Simulation summary

Formula, Symmetry, Case, Method, Remark, Result
zero-bias MIM junction of FE ZrO₂(001) (Pca2_1) with Mo(110) on both sides, -, "8 cation planes thick, bcc Mo strained to fit the film, abrupt single-domain model, polarization counted from cubic fluorite, polarized from bottom to top, with one O moved from the film's outermost layer into the electrode at the top interface, one per 80 Å², neutral cell", r2SCAN+rVV10, not checked against measurements, distance from the vacancy to the nearest Zr atom after relaxation 2.27 Å; distance from the vacancy to the nearest O atom after relaxation 2.36 Å; distance from the vacancy to the nearest Mo atom after relaxation 1.96 Å; relaxed distance from the displaced O to its nearest Mo neighbor 2.01 Å
NiSi, Pnma, "decohesion between adjacent (110) planes, MnP-type, setting with b < a < c, corrugated cleavage surface, interlock depth 0.40 Å, both faces terminated by silicon", r²SCAN, "this cut was chosen for its relaxed work, and a flat one may break fewer bonds", surface broken bond density Db 53.0 per nm²
amorphous InGaZnO_x (In/Ga/Zn molar ratio 3/2/1), -, hydroxyl's O at interstitial H (charge -1; with two electrons trapped on metals), HSE06 on r2SCAN geometries, such values missed their lab check; a learned potential made the glass; most sites may ionize in a larger cell; some sites aren't minima in HSE06; some sites include a lasting rearrangement of the glass; most sites are probably less stable than at charge +1, "site-averaged ¹⁷O quadrupolar coupling magnitude abs(C_Q) over 3 sites bonded to 3 In 5.36 MHz; average magnitude of C_Q = e²qQ/h for ¹⁷O over the 6 sites with a bonding environment of 1 In and 1 Ga 6.22 MHz; site-averaged ¹⁷O quadrupolar coupling magnitude abs(C_Q) over 3 sites bonded to 1 In, 1 Ga and 1 Zn 5.54 MHz"
AlN, -, "Ti replacing Al, charge 0, spin 1/2, about Cs symmetry, nucleus: Ti with 4 N at 1.96 to 2.06 Å, part of the defect and with the most spin", DD-PBE0 on HSE06 geometries, "transition-metal guests' couplings missed their lab check; the orbital term is left out, and may be large", A_dip(⁴⁷Ti) (A∥ = A_iso + 2A_dip) 16.1 MHz
"bare, distorted (100) surface of cubic TaN", -, "surface Ta atom (bonded to 5 N, and to Si of the adsorbate; 0.5 Å below the adsorbate-free surface's top heavy atom) beside reacted SiI4 (split into I2Si (on Ta) and 2 × I (on Ta)), 0.65 nm⁻² coverage", r2SCAN+rVV10, "the thin slab distorts; the surface is metastable, as it has a lower form; other products may be lower", shortest Ta-N bond distance 2.17 Å; max. Ta-N bond distance 2.34 Å; d(Ta–Si_ads) 2.72 Å
fluorine substituting for oxygen in amorphous gallium zinc oxide with Ga:Zn = 1:1, -, "3-fold O site, pre-defect distances 1.84/1.86 Å to Ga and 1.94 Å to Zn", HISS, a learned potential made the glass; not checked against measurements; one site in one model, "Fermi level, counted upwards from the conduction band minimum, at which the ion takes two electrons and parts into a neutral O vacancy and a distant ion (charge +1) -0.21 eV"
Si(001)-(2×1) slab with the remaining surface sites passivated by hydrogen, -, "band of the Si-Si stretch of SiH3 bonded to Si (mixed with the motion of the slab's own bonds; one mode per cell) at the reacting site after the step Si2H6(g) → SiH3* + SiH3* (at the two atoms of one dimer (bare Si and bare C)), A_cell = 2.4 nm²", r2SCAN+rVV10, the product may have lower forms, average length of the stretching bonds 2.343 Å; Cartesian force constant of the bonded pair projected onto the bond axis 9.0 eV/Å²
NbC, Fm3̄m, "vacancy-assisted In migration, replacing niobium, with a niobium-site vacancy as its partner", RPBE on r2SCAN geometries, not checked against measurements; the ideal crystal is unstable in this method; an upper bound; activation energies built on it missed their lab check, migration energy for three-dimensional diffusion 3.51 eV; energy of the highest solute–vacancy exchange transition state above the lowest-energy solute–vacancy pair 1.36 eV
extra Rb atom in porous OSG (SiCOH) with CH3:Si = 2:3, -, "total charge +1, sample mean over the set of cells", r²SCAN, the glass is a bond-switching model, Bader atomic charge of Rb at the TS of the hop 0.93 e; total magnetisation at the diffusion saddle point 0.0 μB; nearest-neighbor distance of Rb at the transition state of migration 2.82 Å; host strain energy at the saddle point of the hop 0.33 eV
β-Si₃N₄, -, "complex formed by Al replacing Si and a N vacancy, N site with Si coordination number 3 and average bond distance 1.74 Å, supercell moment 1 μB for charge -1, 0 μB for charge -2", HSE06, the pair isn't bound at some charges; such values missed their lab check, "structural relaxation energy of the q = -1 state from the atomic positions of the q = -2 state 0.88 eV; electron–phonon coupling strength (Huang–Rhys factor) in charge state -1, from the geometry of charge state -2 15; accepting-mode phonon energy ħΩ for charge state -1, along the -1/-2 configuration coordinate 49 meV; structural relaxation energy of the q = -2 state from the atomic positions of the q = -1 state 0.90 eV; electron–phonon coupling strength (Huang–Rhys factor) in charge state -2, from the geometry of charge state -1 15; accepting-mode phonon energy ħΩ for charge state -2, along the -1/-2 configuration coordinate 54 meV"
amorphous In-Ga oxide (In:Ga = 1:5), -, "O atom (neighbours Ga at 1.87 Å (which has 4 O), Ga at 1.88 Å (4 O), Ga at 1.97 Å (4 O); 1.99 Å from the defect) at an O vacancy (charge +2; the missing O was bonded to 1 In and 2 Ga; nearest metals Ga at 2.1 Å, Ga at 2.3 Å, In at 2.4 Å, Ga at 3.1 Å and Ga at 3.2 Å)", LAK with a full core hole on r2SCAN geometries, such values missed their lab check; a learned potential made the glass; includes a lasting rearrangement of the glass, "change in oxygen K-edge X-ray absorption onset energy from that of the same atom without the defect 0.35 eV; ΔE_centroid (O K-edge XAS, relative to the same atom without the defect) -0.11 eV"
SiO₂ on (001)-oriented Si (structure model 2), -, "Si dangling bond (backed by three Si, a centre of the Pb family) near the interface, 1.2 Å into the Si from interface 2, total charge 0, reaction: Si• + H2 → Si-H + H", RPBE, one path at one site in one model; the same calculation in HSE06 missed its lab check, energy of the separated products relative to the separated reactants 1.36 eV
β-Ga₂O₃, C2/m, "complex formed by S replacing O and a H interstitial, O site with Ga coordination number 3 and average bond distance 1.91 Å, supercell moment 1 μB for charge +2, 0 μB for charge +1", r²SCAN, one charge is never the lowest (negative U); the pair isn't bound at some charges; this method missed its lab check, (+1/+2) defect level above the top of the valence band 0.08 eV; (+1/+2) defect level below the bottom of the conduction band 2.94 eV
amorphous Ga-Zn-O with Ga:Zn = 1:5, -, "O atom (bonded to 4 Zn; 2.49 Å from the defect) at an O vacancy holding one H (charge -1; as H on metal; the missing O was bonded to 1 Ga and 2 Zn; nearest metals Ga at 1.5 Å, Zn at 1.5 Å, Zn at 1.9 Å, Zn at 3.1 Å and Zn at 3.2 Å)", r²SCAN, "such values missed their lab check; a learned potential made the glass; it may ionize in a larger cell; metals trap two of the electrons, and in HSE06 such forms are almost never as stable as charge +1", C_Q (e²qQ/h) of ¹⁷O 2.21 MHz; quadrupolar asymmetry parameter ηQ 0.13
the reaction SiF2CH3* → SiFCH3* + F* on Si-terminated Mo5Si3(110), -, -, rev-vdW-DF2, -, "d(Si–F) at the transition state for the bond being cleaved 2.04 Å; ν‡ (magnitude of the imaginary frequency, fixed slab) 13 cm-1; q_ads(TS), net Bader charge -0.57 e; zero-point energy correction to the forward activation energy -0.02 eV"
ferroelectric orthorhombic HfO₂, -, "complex formed by N replacing O and Ta replacing Hf, q = 0, 4-coordinate O site, point group C1", r²SCAN, -, N-Ta bond distance at the defect site 1.974 Å; total magnetic moment (spin contribution) 0 μB
hydroxylated wz-ZnO(0001) at a bridging-OH density of 5.6 nm⁻², -, "reaction O-H* + BCl3 → O-BCl2* + HCl (first ligand exchange), lateral cell size 1.08 nm²", rev-vdW-DF2//r2SCAN+rVV10, not checked against measurements; other bonds change too; the polar slab has an unscreened field, E_rxn (non-interacting reactants to non-interacting products) -1.34 eV; reaction energy from isolated reactants to adsorbed products (before desorption) -1.76 eV; desorption energy E_des of the gaseous product 0.42 eV
"gadolinium-doped HfO₂ in the polar Pca2_1 phase, Gd on 6.25% of cation sites with compensating V_O on 1.56% of O sites", -, "epitaxial constraint: polar phase (111), biaxial strain -1%, orientation of lowest energy for this phase, 1 SQS, Hf₃₀Gd₂O₆₃", r2SCAN+rVV10, not checked against measurements, "min(apc, bpc, cpc) 5.020 Å; intermediate pseudocubic lattice parameter 5.068 Å; largest pseudocubic lattice parameter 5.223 Å"
gas-phase dissociative ionization e⁻ + BMe2(hfac) → BMe2⁺ + hfac + 2 e⁻, -, hfac: hexafluoroacetylacetonato, PBE0-D3(BJ)//ωB97X-D3(BJ), not checked against measurements, thermochemical threshold at 0 K 11.59 eV
cubic BN, -, "Co replacing B, charge 0, spin 1, about Cs symmetry, nucleus: N with 3 B at 1.51 to 1.53 Å and 1 Co at 1.79 Å, 1.79 Å from the atom with the most spin", HSE06, -, p-orbital spin population in the atom's PAW sphere 0.064 electrons
gas-phase dissociative electron attachment e⁻ + Mo(NtBu)F → Mo(NtBu)⁻ + F, -, -, CCSD(T)//ωB97X-D3(BJ), not checked against measurements; some of this molecule's thresholds have a large triples correction, thermochemical threshold at 0 K 5.39 eV
amorphous Ga-Zn-O with Ga:Zn = 5:1, -, "O atom (of a hydroxyl; neighbours Ga at 1.92 Å (which has 5 O), Ga at 2.17 Å (5 O); H at 0.970 Å; 0.97 Å from the defect) at interstitial H (charge -1; as a hydroxyl; nearest metals Ga at 2.3 Å, Ga at 2.3 Å, Zn at 3.0 Å, Ga at 3.0 Å and Ga at 3.1 Å)", r²SCAN, such values missed their lab check; a learned potential made the glass; the structure isn't a minimum in HSE06; metals trap two of the electrons, C_Q (e²qQ/h) of ¹⁷O 6.32 MHz; quadrupolar asymmetry parameter ηQ 0.76
"fluorinated monoclinic ZrO₂(1̄11), with 18.0 F per nm²", -, "etch step *ZrF4 + HCl(g) → *ZrF4-Cl + H (on 1 O), where Cl is shared with Zr (HCl splitting its H-Cl bond), initial-state d(Zr–O) = 1.97, 1.99, 2.24 Å, d(Zr–F) = 2.02, 2.07, 2.16, 2.36 Å, 1.33 nm² surface cell", r2SCAN+rVV10, "the product is barely a minimum; the surface is metastable, as it has a lower form", change Δp in the outward component of the cell's electric dipole moment from the starting surface to the final state with products adsorbed 0.00 e Å
reaction Hf(N(CH3)2)4* + H* → Hf(N(CH3)2)3* + HN(CH3)2* on Si-terminated HfSi(210) (axes b < c < a), -, -, optB88-vdW//rev-vdW-DF2, this method puts whole depositions too far uphill, "reaction energy relative to isolated adsorbed species, without coadsorbate interactions -0.85 eV"
PF₃* dissociation to PF₂* and F* on Mo/Si-terminated t-MoSi₂(110), -, -, optB88-vdW//rev-vdW-DF2, not checked against measurements, "reaction energy relative to isolated adsorbed species, without coadsorbate interactions 0.22 eV"
O vacancy near the amorphous Hf₀.₅Zr₀.₅O₂/amorphous SiO₂ interface, -, 1.2 Å from interface 1 on the amorphous Hf₀.₅Zr₀.₅O₂ side, r²SCAN, one site in one model; a nearby site is lower; a lower state of another sort isn't counted; a lower structure may be missing; the same calculation in HSE06 missed its lab check, thermodynamic transition level ε(+2/0) relative to the valence band maximum of amorphous Hf₀.₅Zr₀.₅O₂ 3.14 eV
amorphous In-Zn oxide (In:Zn = 1:5), -, "O atom (bonded to 4 Zn; 2.76 Å from the defect) at interstitial H (charge -1; as H on metal; nearest metals Zn at 1.7 Å, Zn at 1.7 Å, Zn at 2.9 Å, Zn at 3.1 Å and Zn at 3.2 Å)", HSE06 on r2SCAN geometries, such values missed their lab check; a learned potential made the glass; usually not the lowest form at this charge, C_Q (e²qQ/h) of ¹⁷O 2.17 MHz
gaseous ScCl3(PMe3)⁺, -, "doublet, cation of: trichloro(trimethylphosphine)scandium", ωB97X-D3(BJ), -, Hirshfeld partial charge on scandium 0.67 e; Hirshfeld charge on each Cl atom -0.17 e; Hirshfeld charge on the PMe3 ligand 0.86 e; Hirshfeld spin on Sc 0.07; Hirshfeld spin population on each Cl atom 0.06; PMe3 Hirshfeld spin population 0.75
HCOOH(ad) → CHOH(ad) + O(ad) on EtCp/Ir(111) (EtCp precoverage 1.9 × 10¹⁴ cm⁻²), -, lateral cell area: 1.61 nm², harmonic transition-state theory on optB88-vdW//rev-vdW-DF2, the same calculation in rev-vdW-DF2 missed its lab check on clean surfaces' barriers; any barrier to entering the layer is left out, "log10(sr) at 300 °C, with sr the reactive sticking coefficient without blocking by the layer -6.3"
amorphous In-Zn-O with In:Zn = 1:2, -, "Zn atom (bonded to 5 O; to 4 O without the defect; 3.57 Å from the defect) at an O vacancy (charge 0; the missing O was bonded to 1 In and 2 Zn; nearest metals Zn at 1.6 Å, Zn at 1.6 Å, In at 1.9 Å, Zn at 3.3 Å and Zn at 3.4 Å)", HSE06 on r2SCAN geometries, such values missed their lab check; a learned potential made the glass, ⁶⁷Zn C_Q -22.9 MHz
amorphous SiO2 with 4.1 OH per nm², -, "reaction O-H* + O-V(NMe2)3* → (O)2V(NMe2)2* + HNMe2 (later ligand exchange; following O-H* + V(NMe2)4 → O-V(NMe2)3* + HNMe2; the grafted V is bonded to one O of the surface), 1.45 nm² cell", RPBE//r2SCAN+rVV10, not checked against measurements; one patch of a glass that a learned potential made, "reaction energy including product desorption 0.02 eV; ΔE_rxn (separated products, best site found) -0.30 eV; reaction energy to the adsorbed products, before desorption 0.23 eV; E_des of the gaseous product -0.21 eV"
amorphous In-Zn-O with In:Zn = 5:1, -, "In atom (bonded to 5 O; 3.40 Å from the defect) at an O vacancy (charge +2; the missing O was bonded to 3 In; nearest metals In at 2.5 Å, In at 2.6 Å, In at 2.6 Å, In at 3.4 Å and In at 3.4 Å)", LAK on r2SCAN geometries, "such values missed their lab check, which had only other elements; a learned potential made the glass", quadrupole coupling constant C_Q of ¹¹⁵In 244 MHz